Simulation summary

Li8PbO6 [R-3], +2.25% shear strain between [1-100] and [0001]; DFT (PBEsol); mean distance to the nearest neighbour: 1.928 Å; shortest distance from Li to its first shell of neighbours: 1.867 Å; longest distance from Li to its first shell of neighbours: 2.133 Å
indium gallium aluminum antimonide (In₄GaAlSb₆) [Cm, No. 8], under uniaxial strain of +3% in the [100] direction, other dimensions fixed; DFT (PBEsol); mean distance to the nearest neighbour: 2.755 Å; shortest distance from Al to its first shell of neighbours: 2.711 Å; longest distance from Al to its first shell of neighbours: 2.745 Å
ideal beta-cristobalite silica, (110)-plane biaxial strain: +2%, cell clamped out of plane; DFT (PBE); mean distance to the nearest neighbour: 1.636 Å; shortest distance from Si to its first shell of neighbours: 1.633 Å; longest distance from Si to its first shell of neighbours: 1.641 Å
MoSSe [P-6m2], -1.5% axial strain along [11-20] at fixed cross-section; PBE+D3(BJ); mean distance to the nearest neighbour: 2.455 Å; shortest distance from S to its first shell of neighbours: 2.404 Å; longest distance from S to its first shell of neighbours: 2.414 Å
Cu<sub>2</sub>SSe [P3m1], -1.5% axial strain along [11-20] at fixed cross-section; rev-vdW-DF2; mean distance to the nearest neighbour: 2.281 Å; shortest distance from Se to its first shell of neighbours: 2.273 Å; longest distance from Se to its first shell of neighbours: 2.407 Å
MoPtSeTe<sub>3</sub>, 2D slab; r2SCAN meta-GGA; mean distance to the nearest neighbour: 2.626 Å; height between the outermost atoms: 3.662 Å; lattice constant a: 3.573 Å; lattice constant b: 6.227 Å; mean distance from the Pt site to its 6 nearest neighbours: 2.740 Å
Co<sub>3</sub>NiPt [P3m1], lattice parameters set to PtNiAl<sub>3</sub> values; DFT (PBEsol); mean distance to the nearest neighbour: 2.464 Å; mean distance from the Co site to its first shell of neighbours: 2.641 Å
Hf<sub>3</sub>Se<sub>5</sub>Te, 2D slab, biaxially strained in plane by +1.2%; DFT (PBE); mean distance to the nearest neighbour: 2.706 Å; height between the outermost atoms: 3.417 Å; shortest distance from Hf to its first shell of neighbours: 2.674 Å; longest distance from Hf to its first shell of neighbours: 2.920 Å
WVO4 [Pc], on the lattice of TiVO4; DFT (PBEsol); mean distance to the nearest neighbour: 1.880 Å; mean distance from the W site to its 6 nearest neighbours: 1.964 Å
WZrSe2Te2 [P3m1], on the lattice of WMoSe2Te2; rev-vdW-DF2; mean distance to the nearest neighbour: 2.672 Å; mean distance from the Zr site to its 6 nearest neighbours: 2.786 Å
CaF2-type cobalt disilicide, (110)-plane biaxial strain: +1.6%, cell clamped out of plane; DFT-LDA; mean distance to the nearest neighbour: 2.309 Å; shortest distance from Co to its first shell of neighbours: 2.309 Å; longest distance from Co to its first shell of neighbours: 2.319 Å
cubic NaTaO3 [Pm-3m], +3% shear strain between [110] and [001]; DFT-LDA; mean distance to the nearest neighbour: 2.119 Å; shortest distance from O to its first shell of neighbours: 1.962 Å; longest distance from O to its first shell of neighbours: 1.963 Å
ZnAg [R-3m], lattice parameters set to CuZn values; DFT (PBEsol); mean distance to the nearest neighbour: 2.571 Å; mean distance from the Ag site to its 12 nearest neighbours: 2.600 Å
sodium lanthanum titanate [Amm2], (010)-plane biaxial strain: +2.4%, cell clamped out of plane; DFT (PBEsol); mean distance to the nearest neighbour: 2.045 Å; shortest distance from Na to its first shell of neighbours: 2.556 Å; longest distance from Na to its first shell of neighbours: 3.034 Å
Ta<sub>3</sub>Sr<sub>2</sub>BaO<sub>9</sub> [Cmmm], lattice parameters set to BaSr<sub>2</sub>Ru<sub>3</sub>O<sub>9</sub> values; DFT (PBE); mean distance to the nearest neighbour: 2.152 Å; mean distance from the Ta site to its 6 nearest neighbours: 1.996 Å
TiHfGe<sub>2</sub> [Pmma], (001)-plane biaxial strain: +3.6%, cell clamped out of plane; DFT (PBEsol); mean distance to the nearest neighbour: 2.772 Å; shortest distance from Ge to its first shell of neighbours: 2.772 Å; longest distance from Ge to its first shell of neighbours: 3.135 Å
ordered InTe₀.₂₅Se₀.₂₅S₀.₅ [R3m], +3.38% [1-100]/[0001] shear strain; PBE+D3(BJ); mean distance to the nearest neighbour: 2.649 Å; shortest distance from In to its first shell of neighbours: 2.574 Å; longest distance from In to its first shell of neighbours: 2.799 Å
LaRbAsCl [R3m], (0001)-plane biaxial strain: +1%, cell clamped out of plane; DFT (PBEsol); mean distance to the nearest neighbour: 3.103 Å; shortest distance from As to its first shell of neighbours: 2.902 Å; longest distance from As to its first shell of neighbours: 2.902 Å
L10 GaTi [P4/mmm], (001)-plane biaxial strain: +2.4%, cell clamped out of plane; DFT (PBEsol); mean distance to the nearest neighbour: 2.804 Å; shortest distance from Ga to its first shell of neighbours: 2.804 Å; longest distance from Ga to its first shell of neighbours: 2.846 Å
gallium oxide [R3m], lattice parameters set to Al<sub>2</sub>O<sub>3</sub> values; DFT (PBEsol); mean distance to the nearest neighbour: 1.869 Å; mean distance from the Ga site to its first shell of neighbours: 1.909 Å
OsO4 [C2/c]; r2SCAN+D3(BJ) (remark: doubtful); mean distance to the nearest neighbour: 1.710 Å; mean distance from the Os site to its 4 nearest neighbours: 1.710 Å
Ag3CuNi2Sn2 [Pm], +4.5% shear strain between [100] and [010]; DFT (PBEsol); mean distance to the nearest neighbour: 2.670 Å; shortest distance from Cu to its first shell of neighbours: 2.635 Å; longest distance from Cu to its first shell of neighbours: 3.017 Å
Ga<sub>2</sub>AlSb<sub>3</sub>Te<sub>9</sub>, 2D slab; DFT (PBEsol); mean distance to the nearest neighbour: 2.842 Å; height between the outermost atoms: 6.967 Å; lattice constant a: 7.082 Å; mean distance from the Al site to its 6 nearest neighbours: 2.814 Å
V<sub>2</sub>Ta<sub>2</sub>Se<sub>3</sub>STe<sub>4</sub>, 2D slab; DFT (PBE); mean distance to the nearest neighbour: 2.570 Å; height between the outermost atoms: 3.846 Å; lattice constant a: 6.995 Å; lattice constant b: 12.13 Å; mean distance from the V site to its 6 nearest neighbours: 2.634 Å
lead sulfide [Cmcm], lattice parameters set to SnS values; rev-vdW-DF2; mean distance to the nearest neighbour: 2.707 Å; mean distance from the Pb site to its 5 nearest neighbours: 2.863 Å
MoZrGeSi<sub>3</sub> [Amm2], lattice parameters set to WMoGeSi<sub>3</sub> values; DFT (PBEsol); mean distance to the nearest neighbour: 2.608 Å; mean distance from the Zr site to its 10 nearest neighbours: 2.642 Å
TiNiAl2 [Pmc21], +3% biaxial strain in the (100) plane, other dimensions held; DFT (PBEsol); mean distance to the nearest neighbour: 2.656 Å; shortest distance from Al to its first shell of neighbours: 2.631 Å; longest distance from Al to its first shell of neighbours: 3.032 Å
ZrMgSb<sub>2</sub> [R-3m], lattice parameters set to MgZrBi<sub>2</sub> values; DFT (PBEsol); mean distance to the nearest neighbour: 2.977 Å; mean distance from the Sb site to its 6 nearest neighbours: 2.995 Å
In2AlPSb2 [I-4m2], on the lattice of In2AlAsSb2; DFT (PBEsol); mean distance to the nearest neighbour: 2.660 Å; mean distance from the P site to its 4 nearest neighbours: 2.626 Å
CuY<sub>2</sub>O<sub>4</sub> [I4/mmm], lattice parameters set to Y<sub>2</sub>AgO<sub>4</sub> values; DFT (PBEsol); mean distance to the nearest neighbour: 2.158 Å; mean distance from the Cu site to its 4 nearest neighbours: 1.998 Å
Cu<sub>3</sub>Ir [Cmmm], lattice parameters set to NiCu<sub>3</sub> values; DFT (PBEsol); mean distance to the nearest neighbour: 2.373 Å; mean distance from the Ir site to its 14 nearest neighbours: 2.648 Å
InGaPSb [Pm], -2.25% uniaxial strain along [100], other dimensions held; DFT (PBEsol); mean distance to the nearest neighbour: 2.487 Å; shortest distance from Sb to its first shell of neighbours: 2.582 Å; longest distance from Sb to its first shell of neighbours: 2.746 Å